Task: estimate the DD-PBE0 on r2SCAN geometries result for an extra Al atom in amorphous La2Si2O7 (charge +3, mean over cells) (remark: not checked against measurements; a learned potential made the glass; a lower path may be missing).
Answer: energy barrier to migrate 10 Å from the most stable site 3.58 eV